DFT results

tetragonal Sn3AlAg12 [P4/mmm, No. 123] | HSE06 | ΔHf -0.01 eV/atom